{"compound": "AmOBr", "space_group": "P4/nmm", "method": "r²SCAN", "reflectance (450 nm) [%]": 15, "reflectance (550 nm) [%]": 14, "reflectance (633 nm) [%]": 12, "reflectance (650 nm) [%]": 12}